{"compound": "MgGeTi2O6", "space_group": "R3, #146", "method": "MACE-MPA-0 (machine-learned potential)", "remark": "doubtful: it includes the strain energy of another functional's geometry", "energy of mixing from GeTiO3 and MgTiO3 in the R-3 structure [meV/atom]": 99.31}